## a-InGaZnO4, O atom (bonded to 1 In, 1 Ga and 1 Zn; to 1 In, 1 Ga and 2 Zn without the defect; 3.29 Å from the defect) at interstitial H (charge +1; as a hydroxyl; nearest metals Ga at 2.4 Å, Zn at 2.4 Å, Zn at 2.5 Å, Zn at 2.8 Å and Ga at 2.9 Å)
LAK on r²SCAN geometries results
remark: such values missed their lab check; a learned potential made the glass
¹⁷O quadrupole coupling C_Q (eQV_zz/h): 5.01 MHz

## gas-phase reaction BH3(CO) → BH3 + CO
a collision-limit estimate on CCSD(T)//PBE0-D3(BJ) results
remark: not checked against measurements
log10 of an upper bound on the high-pressure rate constant in s⁻¹ at 200 °C: 6.8
log10 of an upper bound on the high-pressure rate constant in s⁻¹ at 300 °C: 8.6
log10 of an upper bound on the high-pressure rate constant in s⁻¹ at 400 °C: 9.8

## Si dangling bond (backed by two Si and one Ge) with added H near the interface of HfO2/SiO2 on Si0.5Ge0.5(001) strained to Si, 0.6 Å below interface 1 on the Si0.5Ge0.5 side, top SiO2/Si0.5Ge0.5(001) interface
HSE06 results
remark: one site in one model; a lower structure may be missing; this method missed its lab check
passivation reaction energy relative to H2 molecules, with the Fermi level at Si0.5Ge0.5 midgap (negative if exothermic): -1.12 eV

## a-SiO2 with a surface OH coverage of 4.1 per nm², reaction C4H10O3P* + H* → C4H10 + HO3P* at a full inhibitor layer of butylphosphonic acid (bound by BuPO3H2 + OH* → PC4H10O3* + H2O; 3.4 per nm²), 1.45 nm² surface unit cell
transition-state theory on rev-vdW-DF2//r²SCAN+rVV10 results
remark: r2SCAN+rVV10 missed its lab check on layers' densities and losses; one patch of a glass that a learned potential made; the slab has a lower form; with estimated vibrations
common logarithm of the forward-reaction rate coefficient in s⁻¹ at 250 °C: -17.3

## aminated monoclinic HfO2(001), with 3.8 bridging NH2 and 3.8 bridging OH per nm², etch step *Hf + *OH + HF(g) + H2O(g) → *Hf-F + H2O(g) + H2O(g) (HF turning OH into H2O, with H2O as the proton's relay), 1.06 nm² cell
ωB97M-V//r²SCAN+rVV10 results
remark: not checked against measurements; a barrierless path may exist; other bonds change too; the surface is metastable, as it has a lower form
reverse activation energy from the adsorbed products: 1.06 eV
Ea,overall (largest rise from any state to a later one, incl. desorption): 1.63 eV

## bare α-Al2O3(0001), surface O atom (bonded to H and 3 Al; donating an H bond to O; 0.1 Å below the adsorbate-free surface's top heavy atom) beside reacted acetylacetone (enol) (split into C5H7O2 (on Al) and H (on O)), coverage 0.73 per nm²
PBEsol ΔSCF on r²SCAN+rVV10 geometries results
remark: other products may be lower
oxygen 1s ionisation energy referred to the adsorbate-free surface's vacuum level after calibration against a single measured line: 537.93 eV
O 1s core-level shift with respect to the substrate line: 2.47 eV

## surface reaction N(CH3)2(ads) + NH3(ads) → HN(CH3)2(ads) + NH2(ads) on Mo(110)
RPBE//rev-vdW-DF2 results
Ea relative to separately adsorbed reactants: 0.73 eV

## a-Si3N4 surface bearing 4.3 NH2 groups and 4.3 NH groups per nm², AlCl3 adsorbed, 1.16 nm² surface unit cell
optB88-vdW//r²SCAN+rVV10 results
remark: not checked against measurements; one patch of a glass that a learned potential made; the slab has a lower form
adsorption energy for molecular (undissociated) adsorption, negative if favourable: -2.50 eV